compound & symmetry & functional & remark & formation energy per atom [eV/atom] \\
\hline
monoclinic HfTi$_{2}$VSi$_{8}$ & Pm & PET-OMAD-S (machine-learned potential) & - & -0.6 \\
InSbS3 & C2/m & PBEsol+D3(BJ) & doubtful: it includes the strain energy of another functional's geometry & -0.5 \\
orthorhombic SrCdOTe & Cmcm & SevenNet-l3i5 (machine-learned potential) & - & -1.3 \\
tetragonal BaWSb$_{2}$ & I4/mmm & MACE-MPA-0 (machine-learned potential) & - & -0.1 \\
Ba2InGaO4F2 & I4/mmm & DFT-PBE & doubtful: it includes the strain energy of another functional's geometry & -2.4 \\
CdMnTe2 & Cm & WC & doubtful: it includes the strain energy of another functional's geometry & -0.1 \\
cubic NaIn & Pm$\bar{3}$m & MS2 & doubtful: it includes the strain energy of another functional's geometry & 0.0 \\
Zn3SSeTe & P3m1 & PW91 & - & -0.6 \\
orthorhombic PbSrHf$_{2}$O$_{6}$ & Pmm2 & DFT-PBE & - & -2.9 \\
trigonal ZrCrN$_{2}$ & P$\bar{3}$m1 & MACE-MPA-0 (machine-learned potential) & not the ground state & -0.8 \\
monoclinic GaAlBSb$_{3}$ & Cm & MACE-MPA-0 (machine-learned potential) & doubtful: it includes the strain energy of another functional's geometry & 0.2 \\
orthorhombic Ti$_{4}$CN$_{3}$ & Cmmm & DFT-PBEsol & - & -1.7 \\
monoclinic PtNiGeSi & P2$_{1}$ & PET-OMat-S (machine-learned potential) & - & -0.3 \\
Sn8STe7 & Pmmm & revPBE & doubtful: it includes the strain energy of another functional's geometry & -0.2 \\
orthorhombic Ru$_{2}$CoAl$_{3}$ & Pmmm & DFT-PBE & - & -0.6 \\
GaAlCO & P3m1 & LAK & doubtful: it includes the strain energy of another functional's geometry & -1.0 \\